Compound  Space group  System  Functional  Remark  Result
Al-terminated θ-CuAl2(100) with a flat, clean surface  -  cut with its top layer 1.09 Å above the next (Al) layer, 115 Å² surface cell  r2SCAN  not checked against measurements; the bare face reconstructs in this cell  fraction of reflected electrons with conserved in-plane wavevector 0.73; fraction of electron reflection that is interband 0.24
decomposition of chemisorbed or physisorbed AlH2Cl to surface-bound AlH2 and Cl on Al/Ir-terminated IrAl(110)  -  -  rev-vdW-DF2  this method missed its lab check; a bond is so stretched that an adsorbate may be little more than its pieces  activation barrier relative to the adsorbed reactant 0.84 eV
bare Ru(0001) slab  -  reaction Hf(NMe2)4 → C8H23HfN4* + H* (by C-H scission; Hf(NMe2)4 = tetrakis(dimethylamido)hafnium) at a full inhibitor layer of isopropanol (bound by iPrOH → C3H7O* + ½ H2; 3.8 per nm²), 1.57 nm² cell  r2SCAN+rVV10  an unconfirmed saddle; the inhibitors move aside, over an unknown barrier  r‡(C–H) for the reacting atoms 1.63 angstrom; r‡(H–Ru) for the reacting atoms 1.68 angstrom; r‡(C–Ru) for the reacting atoms 2.41 angstrom
the gas-phase dissociative ionization e⁻ + SiF(OH)2 → SiF(OH)⁺ + OH + 2 e⁻  -  -  PBE0-D3(BJ)//ωB97X-D3(BJ)  not checked against measurements  thermodynamic threshold energy at 0 K 13.17 eV
TiN (100), bare  -  MoOCl4 adsorbed on a full inhibitor layer of butanethiol (bound by BuSH → C4H9S* + ½ H2; 5.6 per nm²), 1.78 nm² cell, gas at 10 Pa  transition-state theory on rev-vdW-DF2//r2SCAN+rVV10  not checked against measurements; its electronic state is in doubt; the adsorbed precursor is ionized, so this holds only at about one per cell; the reference layer relaxed to a lower form; with estimated vibrations  base-10 logarithm of the equilibrium fractional coverage of the intact adsorbate at 400 °C, without reactions -6.3
α-cristobalite SiO2(101) with 4.9 single silanols per nm²  -  band of the torsion of OH bonded to Si (one mode per cell) at the reacting site after the step O-H* + Si(nPr)(OMe)3 → O-Si(nPr)(OMe)2* + MeOH, 1.6 nm² cell  r2SCAN+rVV10  the product may have lower forms  proportion of the band due to the named motion 68 %
amorphous indium zinc oxide with an atomic In:Zn ratio of 1:1  -  In atom (bonded to 5 O at 2.07 to 2.32 Å), defect-free, quenched sample 3  r2SCAN  such values missed their lab check, which had only other elements; a learned potential made the glass  ¹¹⁵In NMR quadrupolar coupling parameter C_Q 184 MHz; EFG asymmetry parameter η 0.46
InP  F-43m, no. 216  oxygen replacing phosphorus at the intrinsic stacking fault on the (111) plane, charge +1, relative to its site in the bulk on the polar fault's lower-energy side  HSE06 on r2SCAN geometries (VASP)  not checked against measurements; uncertain by about 0.005 eV from the potential step across the fault  relative energy of the site in a hexagonally stacked layer 0.4 Å from the fault centre towards the anion-terminated face -0.001 eV; site energy at 3.0 Å from the fault center toward the cation face (hexagonal stacking) -0.023 eV